Simulation summary

Calculations on MgMn2Rh2O8 (Imm2) with r²SCAN+U yield a formation energy of -1.70 eV/atom.